Computed values

Crystal; Case; Functional; Remark; Isotropic hyperfine interaction constant of the ¹⁷O nucleus [MHz]; ¹⁷O hyperfine principal value (smallest in magnitude) [MHz]; Intermediate-magnitude principal value of the ¹⁷O hyperfine tensor [MHz]; ¹⁷O hyperfine tensor eigenvalue of greatest magnitude [MHz]
amorphous InGaZnO4; "O atom (neighbours Ga at 1.85 Å (which has 3 O), Zn at 2.01 Å (4 O), Zn at 2.04 Å (4 O), Zn at 2.12 Å (5 O); 3.21 Å from the defect) at an O vacancy (charge +1; the missing O was bonded to 2 In, 1 Ga and 1 Zn; nearest metals Ga at 1.7 Å, In at 2.4 Å, Zn at 2.6 Å, In at 2.8 Å and Zn at 3.2 Å)"; r2SCAN meta-GGA; "not checked against measurements; a learned potential made the glass; this form is never the stable one in HSE06"; -46.2; -37.1; -37.3; -64.0
amorphous Ga2O3; "O atom (neighbours Ga at 1.84 Å (which has 4 O), Ga at 1.86 Å (3 O), Ga at 2.13 Å (5 O); 3.26 Å from the defect) at an O vacancy (charge +1; the missing O was bonded to 2 Ga; nearest metals Ga at 1.8 Å, Ga at 1.9 Å, Ga at 2.6 Å, Ga at 3.6 Å and Ga at 3.6 Å)"; r2SCAN meta-GGA; "not checked against measurements; a learned potential made the glass; the structure isn't a minimum in HSE06; this form is never the stable one in HSE06"; -17.7; -10.0; -10.3; -32.9
amorphous Ga-Zn oxide (Ga:Zn = 1:5); "O atom (neighbours Zn at 1.98 Å (which has 4 O), Zn at 2.04 Å (3 O), Zn at 2.06 Å (4 O), Zn at 2.09 Å (4 O); 3.1 Å from the defect) at an O vacancy holding one H (charge 0; as H on metal; the missing O was bonded to 2 Ga and 1 Zn; nearest metals Ga at 1.9 Å, Ga at 2.0 Å, Ga at 2.5 Å, Zn at 2.5 Å and Zn at 3.1 Å)"; r2SCAN meta-GGA; "not checked against measurements; a learned potential made the glass; this form is never the stable one in HSE06"; -94.0; -68.0; -68.0; -145
amorphous mixed oxide of indium, gallium and zinc in the atomic proportions 1:3:6; "O atom (neighbours Ga at 1.78 Å (which has 3 O), Zn at 1.90 Å (4 O), Zn at 1.97 Å (5 O); 2.91 Å from the defect) at an O vacancy (charge +1; the missing O was bonded to 1 Ga and 3 Zn; nearest metals Ga at 1.8 Å, Zn at 1.9 Å, Zn at 2.1 Å, Zn at 2.6 Å and Zn at 3.3 Å)"; HSE06 on r²SCAN geometries; "not checked against measurements; a learned potential made the glass; this form is never the stable one in HSE06"; -35.7; -19.9; -20.2; -67.1
amorphous Ga-Zn mixed oxide with a molar Ga-to-Zn ratio of 1:2; "O atom (neighbours Ga at 1.81 Å (which has 4 O), Zn at 1.86 Å (2 O), Zn at 1.96 Å (4 O); 5.73 Å from the defect) at an O vacancy holding one H (charge 0; as H on metal; the missing O was bonded to 1 Ga and 2 Zn; nearest metals Ga at 1.8 Å, Zn at 1.9 Å, Zn at 2.1 Å, Zn at 3.0 Å and Ga at 3.4 Å)"; LAK on r²SCAN geometries; "not checked against measurements; a learned potential made the glass; this form is never the stable one in HSE06"; -43.0; -32.8; -33.1; -62.9
amorphous Ga-Zn mixed oxide with a molar Ga-to-Zn ratio of 2:1; "O atom (neighbours Ga at 1.86 Å (which has 5 O), Zn at 1.90 Å (4 O), Zn at 1.92 Å (3 O); 5.41 Å from the defect) at an O vacancy holding one H (charge 0; as H on metal; the missing O was bonded to 2 Ga and 1 Zn; nearest metals Zn at 1.8 Å, Ga at 1.8 Å, Ga at 2.4 Å, Ga at 3.0 Å and Ga at 3.3 Å)"; r2SCAN meta-GGA; "not checked against measurements; a learned potential made the glass; this form is never the stable one in HSE06"; -65.4; -56.1; -56.5; -83.5
amorphous In-Ga-Zn oxide (In:Ga:Zn = 2:1:2); "O atom (neighbours Ga at 1.97 Å (which has 5 O), Ga at 2.07 Å (4 O), Zn at 2.14 Å (4 O), In at 2.14 Å (4 O); 2.35 Å from the defect) with the most spin in its sphere at an O vacancy (charge +1; the missing O was bonded to 1 In, 1 Ga and 1 Zn; nearest metals Ga at 1.7 Å, Zn at 1.9 Å, In at 2.1 Å, Zn at 3.3 Å and In at 3.4 Å)"; HSE06 on r²SCAN geometries; "not checked against measurements; a learned potential made the glass; this form is never the stable one in HSE06"; -109; -91.0; -93.0; -141
amorphous mixed oxide of indium, gallium and zinc in the atomic proportions 4:1:1; "O atom (neighbours In at 2.11 Å (which has 5 O), In at 2.15 Å (5 O), In at 2.19 Å (6 O); 2.65 Å from the defect) at an O vacancy holding one H (charge 0; as H on metal; the missing O was bonded to 3 In and 1 Zn; nearest metals In at 1.9 Å, Ga at 1.9 Å, In at 2.5 Å, In at 3.0 Å and Zn at 3.0 Å)"; LAK on r²SCAN geometries; "not checked against measurements; a learned potential made the glass; the structure isn't a minimum in HSE06; it may ionize in a larger cell; this form is never the stable one in HSE06"; -37.2; -24.1; -24.3; -63.1
amorphous mixed oxide of indium, gallium and zinc in the atomic proportions 1:1:2; "O atom (neighbours Zn at 1.99 Å (which has 5 O), In at 2.15 Å (6 O), In at 2.16 Å (5 O); 3.19 Å from the defect) at an O vacancy holding one H (charge 0; as H on metal; the missing O was bonded to 1 In, 1 Ga and 2 Zn; nearest metals In at 2.0 Å, In at 2.0 Å, Zn at 2.1 Å, Ga at 2.6 Å and Zn at 3.3 Å)"; LAK on r²SCAN geometries; "not checked against measurements; a learned potential made the glass; it may ionize in a larger cell; this form is never the stable one in HSE06"; -45.6; -38.4; -38.6; -59.7
amorphous In-Zn mixed oxide with a molar In-to-Zn ratio of 1:1; "O atom (neighbours Zn at 1.93 Å (which has 3 O), Zn at 1.97 Å (4 O), Zn at 1.97 Å (4 O), In at 2.30 Å (6 O); 3.16 Å from the defect) at an O vacancy (charge +1; the missing O was bonded to 2 In and 3 Zn; nearest metals Zn at 1.9 Å, In at 2.2 Å, Zn at 2.4 Å, Zn at 2.6 Å and In at 2.6 Å)"; HSE06 on r²SCAN geometries; "not checked against measurements; a learned potential made the glass; it may ionize in a larger cell; this form is never the stable one in HSE06"; -33.8; -25.1; -25.3; -51.0
amorphous mixed oxide of indium, gallium and zinc in the atomic proportions 5:1:6; "O atom (neighbours Zn at 1.90 Å (which has 4 O), In at 2.05 Å (5 O), In at 2.14 Å (6 O); 2.43 Å from the defect) at an O vacancy holding two H (charge +1; as two H on metals; the missing O was bonded to 2 In and 1 Ga; nearest metals Ga at 1.7 Å, In at 2.1 Å, Zn at 3.1 Å, In at 3.3 Å and Zn at 3.3 Å)"; r2SCAN meta-GGA; "a learned potential made the glass; the structure isn't a minimum in HSE06; this form is never the stable one in HSE06"; -40.1; -15.7; -15.8; -88.8
amorphous Ga-Zn mixed oxide with a molar Ga-to-Zn ratio of 1:1; "O atom (neighbours Ga at 1.86 Å (which has 4 O), Ga at 1.91 Å (4 O), Zn at 1.97 Å (3 O); 2.43 Å from the defect) at an O vacancy (charge +1; the missing O was bonded to 1 Ga and 3 Zn; nearest metals Zn at 1.9 Å, Zn at 1.9 Å, Ga at 2.0 Å, Zn at 2.1 Å and Zn at 3.7 Å)"; r2SCAN meta-GGA; "not checked against measurements; a learned potential made the glass; this form is never the stable one in HSE06"; -84.0; -75.0; -75.0; -102
amorphous mixed oxide of indium, gallium and zinc in the atomic proportions 3:1:1; "O atom (neighbours In at 2.10 Å (which has 4 O), In at 2.24 Å (6 O), In at 2.44 Å (6 O), In at 2.46 Å (6 O); 3.37 Å from the defect) at an O vacancy (charge +1; the missing O was bonded to 4 In; nearest metals In at 2.1 Å, In at 2.2 Å, In at 2.6 Å, In at 2.6 Å and In at 3.7 Å)"; r2SCAN meta-GGA; "not checked against measurements; a learned potential made the glass; the structure isn't a minimum in HSE06; it may ionize in a larger cell; this form is never the stable one in HSE06"; -38.5; -29.1; -29.2; -57.2
amorphous mixed oxide of indium, gallium and zinc in the atomic proportions 1:3:2; "O atom (neighbours Ga at 1.91 Å (which has 4 O), Zn at 2.00 Å (4 O), In at 2.16 Å (4 O), Zn at 2.22 Å (4 O); 3.09 Å from the defect) at an O vacancy holding one H (charge 0; as H on metal; the missing O was bonded to 2 In and 1 Ga; nearest metals In at 1.7 Å, In at 2.0 Å, Ga at 2.2 Å, Zn at 3.4 Å and Zn at 3.5 Å)"; LAK on r²SCAN geometries; "not checked against measurements; a learned potential made the glass; this form is never the stable one in HSE06"; -42.7; -36.9; -37.0; -54.2
amorphous In-Ga mixed oxide with a molar In-to-Ga ratio of 1:5; "O atom (neighbours Ga at 1.83 Å (which has 4 O), Ga at 1.90 Å (5 O), Ga at 1.98 Å (6 O); 2.98 Å from the defect) at an O vacancy holding two H (charge +1; as H2; the missing O was bonded to 3 Ga; nearest metals Ga at 2.2 Å, Ga at 2.2 Å, Ga at 2.5 Å, In at 3.5 Å and Ga at 3.7 Å)"; LAK on r²SCAN geometries; "not checked against measurements; a learned potential made the glass; it may ionize in a larger cell; this form is never the stable one in HSE06"; -50.5; -44.6; -44.6; -62.3
amorphous In-Ga-Zn oxide (In:Ga:Zn = 1:4:1); "O atom (neighbours Ga at 1.90 Å (which has 4 O), Ga at 1.91 Å (3 O), Zn at 2.07 Å (3 O), Zn at 2.20 Å (4 O); 2.7 Å from the defect) at an O vacancy holding one H (charge 0; as H on metal; the missing O was bonded to 1 In, 1 Ga and 2 Zn; nearest metals Zn at 1.7 Å, Zn at 1.9 Å, Ga at 2.2 Å, In at 2.4 Å and Ga at 3.5 Å)"; LAK on r²SCAN geometries; "not checked against measurements; a learned potential made the glass; this form is never the stable one in HSE06"; -81.0; -71.0; -71.0; -102
amorphous In-Zn mixed oxide with a molar In-to-Zn ratio of 1:3; "O atom (neighbours Zn at 1.91 Å (which has 4 O), Zn at 1.95 Å (4 O), Zn at 1.96 Å (5 O), Zn at 2.02 Å (4 O); H at 2.14 Å; 2.14 Å from the defect) at interstitial H (charge 0; as H on metal; nearest metals Zn at 1.7 Å, Zn at 2.0 Å, Zn at 2.2 Å, Zn at 2.7 Å and Zn at 2.8 Å)"; r2SCAN meta-GGA; "a learned potential made the glass; the structure isn't a minimum in HSE06; this form is never the stable one in HSE06"; -46.0; -31.6; -31.7; -74.8
amorphous mixed oxide of indium, gallium and zinc in the atomic proportions 1:1:4; "O atom (neighbours Zn at 1.90 Å (which has 3 O), Zn at 2.00 Å (4 O), Zn at 2.03 Å (5 O), Zn at 2.06 Å (4 O); 2.94 Å from the defect) at an O vacancy (charge +1; the missing O was bonded to 4 Zn; nearest metals Zn at 1.8 Å, Zn at 1.9 Å, Zn at 2.0 Å, Zn at 2.3 Å and Ga at 3.5 Å)"; LAK on r²SCAN geometries; "not checked against measurements; a learned potential made the glass; this form is never the stable one in HSE06"; -15.0; -4.7; -4.9; -35.3
amorphous mixed oxide of indium, gallium and zinc in the atomic proportions 2:3:1; "O atom (neighbours Ga at 1.87 Å (which has 4 O), In at 2.09 Å (4 O), In at 2.14 Å (5 O); 2.57 Å from the defect) at an O vacancy holding one H (charge 0; as H on metal; the missing O was bonded to 2 In, 1 Ga and 1 Zn; nearest metals In at 1.9 Å, In at 2.0 Å, In at 2.6 Å, In at 2.8 Å and Ga at 3.4 Å)"; r2SCAN meta-GGA; "not checked against measurements; a learned potential made the glass; this form is never the stable one in HSE06"; -63.1; -48.9; -49.1; -91.4